ordered Cd$_{0.5}$Hg$_{0.5}$S [P4/nmm], 2/2 SL by r2SCAN -> density ρ 7.524 g/cm^3, mean nearest-neighbour distance 2.728 Å, a-axis length 3.858 Å, c lattice constant 11.19 Å, avg. distance from Cd to its 6 NNs 2.736 Å, avg. distance from Hg to its 6 NNs 2.765 Å
Hf$_{2}$ZrScNb$_{4}$ [Cmm2], 2/2 SL by r2SCAN -> density ρ 8.793 g/cm^3, mean nearest-neighbour distance 2.794 Å, a-axis length 3.376 Å, unit-cell parameter b 5.055 Å, c lattice constant 38.28 Å, avg. distance from Zr to its 14 NNs 3.253 Å
LiCu$_{3}$ [I4/mmm] by r2SCAN -> density ρ 7.096 g/cm^3, mean nearest-neighbour distance 2.529 Å, a-axis length 3.577 Å, c lattice constant 7.227 Å, avg. distance from Li to its 12 NNs 2.538 Å
MoTaO$_{4}$ [P2/m] by r2SCAN+D3(BJ) -> density ρ 7.323 g/cm^3, mean nearest-neighbour distance 2.013 Å, a-axis length 4.485 Å, unit-cell parameter b 3.161 Å, c lattice constant 5.455 Å, lattice parameter β (conventional cell) 91.61 degrees
DyAsO$_{4}$ [I4$_{1}$/amd] by PBEsol -> density ρ 6.320 g/cm^3, mean nearest-neighbour distance 1.807 Å, a-axis length 7.078 Å, c lattice constant 6.323 Å [measured: a = 7.073, c = 6.313 Å (zircon)]
Ti4CdAu [P4/mmm], 1 + 1 superlattice by r2SCAN -> density ρ 7.868 g/cm^3, mean nearest-neighbour distance 2.840 Å, a-axis length 2.903 Å, c lattice constant 12.54 Å, avg. distance from Au to its 12 NNs 2.879 Å, avg. distance from Cd to its 12 NNs 3.043 Å
CuAgSc2S4 [I-4], 1 + 1 superlattice by HSE06 -> density ρ 3.557 g/cm^3, mean nearest-neighbour distance 2.409 Å, a-axis length 5.598 Å, c lattice constant 11.61 Å, avg. distance from Cu to its 4 NNs 2.361 Å, avg. distance from Ag to its 4 NNs 2.564 Å
RbAlAsH [R3m] by HSE06 -> density ρ 3.356 g/cm^3, mean nearest-neighbour distance 2.136 Å, a-axis length 4.087 Å, c lattice constant 19.33 Å, avg. distance from As to its 3 NNs 2.486 Å
Al$_{2}$SeSBr$_{2}$ [Pm] by HSE06+D3 -> density ρ 3.347 g/cm^3, mean nearest-neighbour distance 2.277 Å, a-axis length 6.464 Å, unit-cell parameter b 3.735 Å, c lattice constant 6.674 Å, lattice parameter β (conventional cell) 90.02 degrees
GaBiSe [C2/m] by HSE06+D3 -> density ρ 6.730 g/cm^3, mean nearest-neighbour distance 2.565 Å, a-axis length 12.53 Å, unit-cell parameter b 3.985 Å, c lattice constant 7.604 Å, lattice parameter β (conventional cell) 111.5 degrees
A15 Nb$_{3}$Sn by r2SCAN -> density ρ 8.841 g/cm^3, mean nearest-neighbour distance 2.731 Å, a-axis length 5.305 Å, avg. distance from Nb to its 14 NNs 3.083 Å [measured: density 8.95 g/cm³ (Cr3Si type), a = 5.291 Å (Cr3Si type)]
Zn$_{2}$VS$_{4}$ [I$\bar{4}$] by r2SCAN -> density ρ 3.493 g/cm^3, mean nearest-neighbour distance 2.254 Å, a-axis length 5.306 Å, c lattice constant 10.47 Å, avg. distance from S to its 3 NNs 2.296 Å
ordered Mg$_{2}$Zn$_{1.5}$Cd$_{1.5}$Co [R$\bar{3}$m], 1/1 SL by PBEsol -> density ρ 6.127 g/cm^3, mean nearest-neighbour distance 2.670 Å, a-axis length 5.299 Å, c lattice constant 25.02 Å, avg. distance from Zn to its 6 NNs 2.585 Å, avg. distance from Cd to its 6 NNs 2.673 Å
W$_{4}$Co [I4/m] by PBEsol -> density ρ 17.79 g/cm^3, mean nearest-neighbour distance 2.658 Å, a-axis length 6.868 Å, c lattice constant 3.143 Å, avg. distance from Co to its 8 NNs 2.670 Å
Ga$_{2}$GeTe [R$\bar{3}$m] by r2SCAN -> density ρ 6.434 g/cm^3, mean nearest-neighbour distance 2.743 Å, a-axis length 3.945 Å, c lattice constant 19.52 Å, avg. distance from Ga to its 6 NNs 2.804 Å
MgAgHf2Zr2Pd2 [P4mm], 3 + 3 superlattice by r2SCAN -> density ρ 9.446 g/cm^3, mean nearest-neighbour distance 2.853 Å, a-axis length 3.332 Å, c lattice constant 42.02 Å, avg. distance from Mg to its 13 NNs 3.111 Å, avg. distance from Ag to its 13 NNs 3.038 Å
wurtzite GaSb [P6$_{3}$mc] by r2SCAN -> density ρ 5.515 g/cm^3, mean nearest-neighbour distance 2.652 Å, a-axis length 4.321 Å, c lattice constant 7.130 Å, avg. distance from Sb to its 4 NNs 2.656 Å [measured: GaSb (cubic, F-43m): density 5.613 g/cm³ (298 K)]
ordered TaAs$_{0.5}$P$_{0.5}$ [Pmm2], 4/4 SL by r2SCAN -> density ρ 11.71 g/cm^3, mean nearest-neighbour distance 2.562 Å, a-axis length 3.379 Å, unit-cell parameter b 3.379 Å, c lattice constant 23.23 Å, avg. distance from P to its 6 NNs 2.551 Å
MgTiO$_{3}$ [Cmcm] by HSE06 -> density ρ 4.162 g/cm^3, mean nearest-neighbour distance 1.967 Å, a-axis length 2.859 Å, unit-cell parameter b 9.360 Å, c lattice constant 7.166 Å, avg. distance from Ti to its 6 NNs 1.955 Å [measured: MgTiO3 (R-3): density 4 g/cm³]
VSb [P6/mmm] by r2SCAN -> density ρ 7.400 g/cm^3, mean nearest-neighbour distance 2.737 Å, a-axis length 5.486 Å, c lattice constant 4.461 Å, avg. distance from Sb to its 6 NNs 2.738 Å
MnCoFe$_{2}$Al$_{8}$ [P4/mmm], 2/2 SL by PBEsol -> density ρ 4.839 g/cm^3, mean nearest-neighbour distance 2.479 Å, a-axis length 2.993 Å, c lattice constant 33.81 Å, avg. distance from Mn to its 8 NNs 2.492 Å, avg. distance from Co to its 8 NNs 2.479 Å
Hf$_{2}$NiCu$_{3}$AlGa [P3m1], 1/1 SL by r2SCAN -> density ρ 9.947 g/cm^3, mean nearest-neighbour distance 2.518 Å, a-axis length 4.140 Å, c lattice constant 7.908 Å, avg. distance from Al to its 6 NNs 2.490 Å, avg. distance from Ga to its 6 NNs 2.488 Å
TlRbLi2TeSe [P4mm], 1 + 1 superlattice by PBEsol -> density ρ 5.189 g/cm^3, mean nearest-neighbour distance 2.902 Å, a-axis length 4.500 Å, c lattice constant 8.063 Å, avg. distance from Te to its 4 NNs 2.821 Å, avg. distance from Se to its 4 NNs 2.582 Å
ZnSiSbAs [I2$_{1}$2$_{1}$2$_{1}$], 1/1 SL by HSE06 -> density ρ 4.917 g/cm^3, mean nearest-neighbour distance 2.466 Å, a-axis length 5.820 Å, unit-cell parameter b 5.883 Å, c lattice constant 11.45 Å, avg. distance from As to its 4 NNs 2.455 Å
fluorite-type SnO$_{2}$ by HSE06 -> density ρ 7.784 g/cm^3, mean nearest-neighbour distance 2.186 Å, a-axis length 5.048 Å, avg. distance from Sn to its 8 NNs 2.186 Å [measured: SnO2 (cassiterite, P42/mnm): density 6.993 g/cm³]
Cd2SeS [P3m1], 2 + 2 superlattice by HSE06 -> density ρ 5.116 g/cm^3, mean nearest-neighbour distance 2.588 Å, a-axis length 4.259 Å, c lattice constant 13.88 Å, avg. distance from Se to its 4 NNs 2.642 Å, avg. distance from S to its 4 NNs 2.572 Å
NaAlTe2 [P-3m1] by r2SCAN -> density ρ 4.691 g/cm^3, mean nearest-neighbour distance 2.921 Å, a-axis length 4.090 Å, c lattice constant 7.459 Å, avg. distance from Al to its 6 NNs 2.823 Å
Rh$_{4}$Co$_{2}$Al$_{3}$Pt$_{3}$ [Cmmm], 1/1 SL by PBEsol -> density ρ 12.32 g/cm^3, mean nearest-neighbour distance 2.527 Å, a-axis length 3.898 Å, unit-cell parameter b 11.69 Å, c lattice constant 7.070 Å, avg. distance from Al to its 8 NNs 2.548 Å
YCu$_{3}$AsP [P3m1], 1/1 SL by r2SCAN -> density ρ 6.863 g/cm^3, mean nearest-neighbour distance 2.504 Å, a-axis length 4.021 Å, c lattice constant 6.662 Å, avg. distance from P to its 3 NNs 2.370 Å, avg. distance from As to its 3 NNs 2.440 Å
ordered Ru$_{2}$Si$_{0.5}$Ge$_{0.5}$ [Pmc2$_{1}$], 1/1 SL by r2SCAN -> density ρ 10.45 g/cm^3, mean nearest-neighbour distance 2.464 Å, a-axis length 4.053 Å, unit-cell parameter b 7.453 Å, c lattice constant 5.312 Å, avg. distance from Si to its 10 NNs 2.595 Å
SiGeO4 [P21], 4 + 4 superlattice by HSE06 -> density ρ 2.961 g/cm^3, mean nearest-neighbour distance 1.662 Å, a-axis length 5.094 Å, unit-cell parameter b 5.082 Å, c lattice constant 14.27 Å, lattice parameter β (conventional cell) 90.02 degrees
TiTaCu [P4/nmm] by r2SCAN -> density ρ 10.46 g/cm^3, mean nearest-neighbour distance 2.687 Å, a-axis length 3.203 Å, c lattice constant 9.048 Å, avg. distance from Ta to its 14 NNs 2.976 Å